Simulation summary

## Ge on one Si site 5.1 Å below the Si-terminated C49-TiSi2(021) surface, b the longest axis and a the shortest
rev-vdW-DF2 results
remark: the real surface would probably be partly covered by its own adatoms
height of Ge above the clean surface's top atoms: -5.07 Å
displacement of Ge from the lattice site: 0.01 Å
distance from Ge to the nearest Si: 2.56 Å
distance from Ge to the nearest Ti: 2.66 Å
Bader charge of Ge: -0.54 e
largest displacement of a host atom: 0.05 Å